## Ge:Hf0.5Zr0.5O2, tetragonal P42/nmc, 6.25% cation-site substitution with 3.12% O-site vacancies that are not charge-compensated, σ = 0, single SQS configuration, Hf15Zr15Ge2O62
r2SCAN+rVV10 results
density: 8.090 g/cm^3

## polar orthorhombic (Pca21) HfO2 with Y on 12.5% of the cation sites, Ti on 6.25% of the cation sites and compensating vacancies on 3.12% of the O sites, stress-free, one quasi-random Hf26Y4Ti2O62 cell
r2SCAN+rVV10 results
remark: the polar phase is strongly distorted
density: 9.430 g/cm^3
effective polar vibrational mode frequency: 290 cm-1